First-principles data

crystal	symmetry	theory	enthalpy of formation [eV per atom]
orthorhombic Co2Fe2NdGe2	Pnnm	GGA-PBE	-0.31